CdSnSb2 (I-42d) by MACE-MPA-0 (machine-learned potential) => volume 35.9 Å³/atom
Sr4Mg2SbAs3 (Cm) by PET-OMat-S (machine-learned potential) => bulk modulus 37 GPa
ZrGeO4 (Cmmm), ε_biax = +1.6% in the (010) plane by HSE => calculated band gap 2.91 eV
SrAuSb (P-6m2) by HSE => formation energy -0.97 eV/atom
K2NaAs (F-43m) by r²SCAN => volume 28.5 Å³/atom
W4Mo (C2/m) by r²SCAN => phonon-limited resistivity at 300 K 5.4 μΩ cm
AgLuZn (P-62m) by r²SCAN => shear modulus (Hill average) 37.82 GPa, Young's modulus (Hill average) 99.07 GPa, elastic constant C11 131.4 GPa, elastic constant C12 55.25 GPa, elastic constant C13 74.46 GPa, elastic constant C33 109.4 GPa
Pb3S2I2 (C2/m) by PET-MAD-S 1.6 (machine-learned potential) => bulk modulus 19 GPa
NiPdZn2As2 (P-4m2), -0.75% axial strain in the [100] direction by GGA-PBEsol => lowest optical phonon at the zone centre (negative if imaginary) 70.24 cm⁻¹
Pd4Au (Fmmm) by PET-OMAD-S (machine-learned potential) => highest zone-centre vibration of the computed cell 217.2 cm⁻¹
LaScO3 (P-6m2) by SOGGA => mean electron effective mass 0.51 m_e
CdAlGaSe3Te (P1), ε_biax = -1.5% in the (100) plane by r²SCAN => lowest optical phonon at the zone centre (negative if imaginary) 58.57 cm⁻¹, mean electronic relative permittivity 6.475, long-wavelength refractive index (mean over directions) 2.545